Calculated properties

BaSrIn4O8 (Pm), at 4 GPa
functional: r2SCAN
d_max from O to its first coordination shell: 2.275 Å
relative volume change: -3.245 %